Simulation summary

Q: What does a dielectric-dependent hybrid with spin–orbit coupling give for the KTaO3/YScO3 heterojunction on SrTiO3(001)?
A: The hole barrier from the first layer into the second is -0.120 eV, the calculated first layer's gap is 3.854 eV and the calculated second layer's gap is 6.835 eV.